Simulation summary

1. BaAl2Si2 [I4/mmm], (101) surface, 16.0 Å film: DFT (LDA) (remark: doubtful: it includes the strain energy of another functional's geometry) specific surface energy 0.9 J m-2
2. Nb₄CoAs [P4/mcc, tetragonal], neutral cobalt antisite on the niobium site (CoNb), 24-atom cell, from the pure elements: DFT (PBEsol) formation energy 1.3 eV